Calculated properties

According to PBEsol on HSE06 geometries, a Cr-for-Zn substitution (Cr_Zn) in ZnO (charge +1, spin 3/2, about Cs symmetry, nucleus: Zn with 4 O at 1.96 to 2.04 Å, 3.28 Å from the atom with the most spin, mean of 3 alike) (remark: the isotropic part lacks core polarization) has a ⁶⁷Zn Fermi contact parameter a of 5.07 MHz and a ⁶⁷Zn anisotropic hyperfine constant b (A∥ = a + 2b) of 0.18 MHz.